Task: estimate the r2SCAN+SOC result for a lead substitutional on bismuth in rhombohedral Sc4C2Bi (space group No. 166) (on 1 of 4 sublattice sites).
Answer: density of states within about 0.4 eV of the Fermi energy 0.547 states/eV per atom

Q: What does DFT-HSE06 give for a hafnium substitutional on titanium in tetragonal NiTiGe (space group No. 129) (on 1 of 8 sublattice sites)?
A: The density of states within about 0.4 eV of the Fermi energy is 0.317 states/eV per atom.

Task: estimate the r2SCAN+SOC result for a neutral Zr-on-Ta antisite in Zr2TaRh (space group P4/mmm) (32-atom cell).
Answer: density of states within about 0.4 eV of the Fermi energy 0.848 states/eV per atom

Q: What does MS-PBEl give for rhombohedral ZrSc2N2 (space group No. 166)?
A: The density of states within about 0.4 eV of the Fermi energy is 0.508 states/eV per atom.